First-principles data

Au6 Cu5 Ni1 [Immm] by EAM (force field) → bulk modulus 123 GPa
As1 Ga1 In3 P1 Sb2 [Amm2] by PBEsol → bulk modulus 52 GPa
Ga2Mg5Bi [I4/mmm] by PET-MAD-S 1.6 (machine-learned potential) → bulk modulus 50 GPa
N5 Ti2 V2 Zr1 [I4/mmm] by PET-OMat-S (machine-learned potential) → bulk modulus 243 GPa
Rb2Pt4Se3S3 [P1] by PET-OMat-S+D3(BJ) (machine-learned potential) → bulk modulus 33 GPa
Ag1 Cu1 O6 V2 [Immm] by PET-MAD-S 1.6 (machine-learned potential) → bulk modulus 228 GPa
Ag2 Ba1 Zn2 [Fmmm] by r2SCAN → bulk modulus 51 GPa
MgAgSn [F-43m] by PET-MAD-S 1.6 (machine-learned potential) → bulk modulus 61 GPa
Ag4 In8 La1 [C2/m] by r2SCAN → bulk modulus 64 GPa
Al3 Ni6 Tl1 Y2 [C2/m] by PET-OMat-S (machine-learned potential) → bulk modulus 117 GPa
Ca1 O3 Pt1 [P6₃22] by SevenNet-0 (machine-learned potential) → bulk modulus 90 GPa
Hg1 Na1 Pb1 Sb1 [F4̄3m] by PBEsol → bulk modulus 38 GPa
Nb3 Pt2 Ti4 [P3̄m1] by PBEsol → bulk modulus 187 GPa
Ca1 Cu3 Mg3 [P6₃/m] by PBEsol → bulk modulus 42 GPa
MgZrRh [Pnma] by PET-MAD-S 1.6 (machine-learned potential) → bulk modulus 120 GPa
MnRu5Al10 [I4mm] by PET-OMat-S (machine-learned potential) → bulk modulus 162 GPa
Au1 Pd1 Sn1 [I4mm] by MACE-MPA-0 (machine-learned potential) → bulk modulus 98 GPa
Mn3Cr3Fe5Si5 [R3m] by r2SCAN (remark: doubtful) → bulk modulus 151 GPa
Cu12 Pt3 Rh1 [P4/mmm] by HSE06 → bulk modulus 162 GPa
Ge1 H1 In1 Sr1 [P3m1] by PBEsol → bulk modulus 46 GPa
NbSiC2 [Pmn21] by PET-OMat-S (machine-learned potential) → bulk modulus 191 GPa
As1 Cr1 Mn1 Ru1 [F4̄3m] by PET-OMat-S (machine-learned potential) → bulk modulus 128 GPa
Fe6 Ga1 Ge1 [Fm3̄m] by r2SCAN → bulk modulus 159 GPa
Na2 Nb2 S1 Se3 [P3m1] by PET-OMAD-S (machine-learned potential) → bulk modulus 67 GPa